DFT results

- Pb2GeSe3 (P-3m1): GGA-PBE E_form -0.43 eV atom⁻¹